Computed values

With rVV10, we obtain for Cl6Cu2Ge (R-3) (at the lattice parameters of Cu2SnCl6) a lowest optical phonon at the zone centre (negative if imaginary) of 55.20 cm⁻¹.

Calculations on BeZnS2 (P-4m2) with SCAN yield a volume of 17 Å³ per atom.